Q: What does r2SCAN+rVV10 give for NaSrP [P-62m]?
A: The dimensionless Fröhlich parameter α (electrons) is 1.05, the large-polaron binding energy Ep (electrons) is 34.7 meV, the Fröhlich αh is 1.29, the hole Fröhlich polaron binding energy E_pol is 42.6 meV, the mode-averaged longitudinal polar-optical phonon energy is 33 meV and the static relative permittivity εs entering the polaron model is 15.3.

Task: estimate the r2SCAN+rVV10 result for InPo [Pm-3m].
Answer: formation energy from the elements -0.03 eV/atom

Task: estimate the r2SCAN+U result for CoMnO2 [P3m1].
Answer: volume 12.6 Å³/atom

Q: What does r2SCAN+rVV10 give for MgSnTe2 [P3m1]?
A: The mass per unit volume is 4.90 g/cc and the cohesion energy is 3.17 eV/atom.

Task: estimate the r2SCANh result for SnGeP4 [Pnma].
Answer: magnetic moment per atom 0.00 Bohr magnetons per atom

Q: What does r2SCAN+rVV10 give for Hg2AlSBr2 [P-1]?
A: The volume is 27.8 Å³/atom.

Task: estimate the r2SCAN meta-GGA result for BaCo2Ge2O7 [Cmcm].
Answer: mass per unit volume 4.68 g/cc, energy relative to competing phases 40 meV/atom and cohesion energy 5.13 eV/atom

Task: estimate the r2SCAN+rVV10, from the Fermi surface result for Li6MgO [R-3m].
Answer: mean plasma energy ħω_p 4.17 eV